DFT results

We ran r2SCAN on TaW7 (P4/mmm) and found that its ΔE_f is -0.05 eV/atom.
We ran r2SCAN on InGeTe3 (P-31m, no. 162) and found that its clamped-ion permittivity ε_∞ computed with the r2SCAN functional is 12.97.
We ran HSE06+D3 on AlSiCN (Pmn21) and found that its ΔE_f is -0.92 eV/atom.
When NaCd2InTe4 (I-42m) is calculated with r²SCAN+rVV10, the computed lowest direct bandgap is 1.36 eV.
We ran r2SCAN on GdPd2Al3 (P6/mmm, no. 191) and found that its incompressibility is 121 GPa.
We ran r2SCAN on Tc3FeGa4 (111) (P4/mmm, no. 123) and found that its electron work function is 4.35 eV.
When VMnB3 (Cmcm, no. 63) is calculated with r2SCAN, the ΔE_f is -0.67 eV/atom.
When interstitial Br in HfTi3N4 (Pm-3m) is calculated with r2SCAN (remark: with the framework broken), the single-atom bromine binding energy in the host is -9.19 eV.
We ran r2SCAN on LaPt3Ga2 (P6/mmm) and found that its modulus of rigidity is 74 GPa and its E is 192 GPa.
When HfTi4N4 (I4/m, no. 87) is calculated with r²SCAN+rVV10, the density is 7.22 g cm⁻³, the energy above the convex hull of competing phases is 46 meV atom⁻¹, the E_coh is 6.90 eV/atom and the D(E_F) is 0.48 per eV per atom.
We ran r2SCAN on Y5Ge3 (P6_3/mcm, no. 193) and found that its modulus of rigidity is 56 GPa and its E is 133 GPa.
When Rh3Cu2Sb (10-10) (P-62m, no. 189) is calculated with r²SCAN+rVV10, the electron work function is 4.53 eV.